First-principles data

We ran DFT-HSE06 on RbTaTeO$_{6}$ (Imma, orthorhombic) and found that its theoretical band gap E$_{g}$ is 4.11 eV.